Crystal & Symmetry & Case & Theory & Remark & Result \\
\hline
orthorhombic Ti2MoCoIr2Si3 & Amm2 & - & DFT-r2SCAN & - & energy of formation -0.80 eV per atom \\
tetragonal TaCo3 & I4/mmm & - & DFT-r2SCAN & - & density of states within about 0.2 eV of the Fermi level 1.008 states/eV per atom \\
trigonal Hf2TiS2Se4 & P-3m1 & vanadium replacing Hf, substitution level 1/8 & DFT (LDA) & doubtful: it includes the strain energy of another functional's geometry & substitution energy 2.18 eV \\
tetragonal TiNbMnRu (110) & P4mm & d_slab = 10.7 Å & DFT-PBEsol & - & surface energy 2.87 J/m² \\